## ZnAlSbTe [R3m, no. 160], +2% uniaxial strain parallel to [1-100]
r²SCAN results
calculated direct band gap: 1.500 eV

## CsRb3Co2O4 [Amm2, no. 38]
HSE results
remark: doubtful
harmonic average of the effective mass of holes over crystal directions: 1.354 m_e

## NbZrC [P3m1, no. 156]
GGA-PBEsol results
calculated band gap: 0.00 eV

## AgBC4PN3 [R3m, no. 160]
r²SCAN results
static dielectric constant ε_0: 3.3

## La2Al2TeSe3 [Pm, no. 6]
r2SCAN+SOC results
E_form: -1.48 eV/atom

## CsTlIn2I4 [P2/m, no. 10]
mTASK results
calculated direct band gap: 4.038 eV

## SrCu3Si2 [P6/mmm], on the lattice of SrPt3Si2
HISS results
D(E) averaged from about 0.2 eV below to about 0.2 eV above E_F: 0.394 states/eV per atom

## TaNiGa [F-43m, no. 216], (001)-plane biaxial strain: +2%, cell clamped out of plane
GGA-PBEsol results
frequency of the lowest Γ-point optical mode (negative values denote imaginary frequencies): 184.6 cm⁻¹